Computed values

Compound, Case, Method, Remark, Result
amorphous indium gallium oxide with an atomic In:Ga ratio of 1:2, "O atom (bonded to 1 In and 2 Ga at 1.88 to 2.21 Å), defect-free, quenched sample 6", r2SCAN, such values missed their lab check; a learned potential made the glass, quadrupole coupling C_Q of ¹⁷O 6.24 MHz; field-gradient asymmetry η 0.24
anatase titanium(IV) oxide, "Ti vacancy (V(Ti)), net spin 2 μB at charge 0 and 1 μB at charge -1, in a metastable form at charge -1", HSE06, "one charge is never the lowest (negative U); from an extrapolated curve; such barriers missed their lab check, and real ones can be far lower", classical capture barrier from the configuration-coordinate curves (electron capture at charge 0) 0.02 eV; Marcus capture barrier (electron capture at charge 0) 0.01 eV
c-C(CH3)CH2CH2CHCH/Rh(100), -, rev-vdW-DF2, -, net Bader charge on the adsorbate -0.04 e; work function change on adsorption (one adsorbate per 1.16 nm²) -0.95 eV; highest harmonic wavenumber of the adsorbate 3023 cm-1
La2O3 glass, "reaction La-O + H2 → La-H + H-O of one molecule with one La-O bond, at one 2.31 Å bond picked as typical, with the attacked La bonded to 5 O, and the leaving O to 4 La at angles of 98°, 103° and 124° to the bond", PBE0-D3(BJ) on r²SCAN+rVV10 geometries, a learned potential made the glass, "calculated gap of the cell at Γ (before the molecule comes) 5.51 eV; calculated gap of the cell at Γ (with the molecule beside it, before it reacts) 5.63 eV"